Computed values

compound, symmetry, case, theory, calculated VBM–CBM gap [eV]
Ag₃Pt₄Zn, I4/mmm, on the lattice of Mg3Pt4Zn, r2SCAN+D3(BJ)-ATM, 0.00
SrAsH, P2₁/m, -, DD-RSH-CAM, 1.45